Calculated properties

* Sr3Sb2O8 (space group R-3m, #166), +2% equibiaxial strain in (0001): GGA-PBEsol energy relative to the unstrained cell 3.819 meV/atom, mean in-plane stress, positive in tension 2.103 GPa
* PbCdS2 (space group P3m1, #156), at 2 GPa: r²SCAN change in volume -4.285 %
* W2Mo2SSe7 (space group P3m1, #156): GFN1-xTB (tight binding) (remark: doubtful: it relaxed to a cell whose proportions differ from the given one's by over 8%) volume 19.0 Å³/atom
* β-quartz SiO2: MACE-MPA-0 (machine-learned potential) formation energy -2.97 eV/atom; vs lab value: SiO2 (c II, P3121): formation enthalpy -910.7 kJ/mol (298.15 K, crystalline form stable below 848 K)
* ordered In0.4Ga0.6As (space group Cm, #8): PBEsol+D3 (remark: doubtful: the gap is so narrow that the bands may be crossed or inverted) calculated band gap 0.04 eV; vs lab value: In0.4Ga0.6As (alloy, F-43m): band gap 0.9 eV (polycrystal, direct, n-type, extrapolated to 0 K, optical absorption)
* Sc3S4 (space group Cmmm, #65): DFT-LDA lowest optical phonon at the zone centre (negative if imaginary) 141.8 cm⁻¹
* Mg5ZnSe3Te3 (space group P3m1, #156): HSE (remark: doubtful: it includes the strain energy of another functional's geometry) formation energy -1.13 eV/atom
* Pb4GeTe5 (space group I4, #79): PET-MAD-S 1.6 (machine-learned potential) (remark: without LO-TO splitting) highest zone-center phonon frequency 142 cm-1
* Co2CuAl (space group P4/mmm, #123), using the Ru2CuAl cell parameters: PET-OMat-S (machine-learned potential) bulk modulus 80 GPa
* Lu2CrAlO6 (space group P4/mmm, #123): HSE (remark: not the ground state) formation energy -2.95 eV/atom
* CoGaAl2 (space group Cmcm, #63): HSE elastic Debye temperature 439.6 K
* LaCrC2 (space group Amm2, #38), at 8 GPa: BLYP net magnetic moment 0.30 μB/atom
* YLuFe2CGe2 (space group Cm, #8): PBEsol+DMFT largest lasting moment of a d shell in the paramagnet 0.202 μB, largest instantaneous moment of a d shell 1.738 μB, mass enhancement of the quasiparticles 1.232
* BaAgCuSb2 (space group P4/nmm, #129): HSE12 volume 25.3 Å³/atom
* C6H16Ga2Cl4N2 (space group P-1, #2): r2SCAN+D3(BJ) hole mass (harmonic mean over directions) 2.566 m_e
* CmPd3 (space group Pm-3m, #221), +3% uniaxial deformation along [110], cell otherwise fixed: rVV10 density of states within about 0.4 eV of the Fermi level 0.540 states/eV per atom, largest spin moment on one atom 6.641 μB